First-principles data

Within revPBE+D3(BJ), BiTeCl (space group P63mc) (+1% biaxial strain in the (0001) plane) is found to have a softest optical mode frequency at q = 0 (negative if unstable) of 25.26 1/cm. Experimentally, unstrained RbBr (Fm-3m) has an electronic permittivity of 2.34 (298 K) and a refractive index of 1.553 (single crystal, at 589 nm, 298 K). rock-salt RbBr (space group Fm3̄m) (+2% biaxial strain in the (001) plane) was studied in GGA-PBEsol, where its softest optical mode frequency at q = 0 (negative if unstable) equals 71.51 1/cm, its relative permittivity εr (electronic contribution, averaged over directions) equals 2.540, its static refractive index n(0) averaged over directions equals 1.594 and its linear birefringence (e-ray index minus o-ray index) equals 0.007. Within GGA-PBEsol, Sc₄Y₃N₇ (space group R3̄m) (R-3m order with 43% unlike pairs) is found to have a softest optical mode frequency at q = 0 (negative if unstable) of 81.48 1/cm. Within GGA-PBEsol, AgLiBaGeSe₄ (space group I4̄) is found to have a softest optical mode frequency at q = 0 (negative if unstable) of 38.12 1/cm.